Crystal, Symmetry, Method, Mean atomic volume [A^3/atom]
GdOCl, R-3m, r2SCAN+rVV10, 19.9
Y(CO₃)(OH)·H₂O, No. 9, r2SCAN+rVV10, 9.6
BaGaH₅, No. 31, DFT-r2SCAN, 14.0
Fe₆Co₉Cu, No. 221, DFT-r2SCAN, 11.3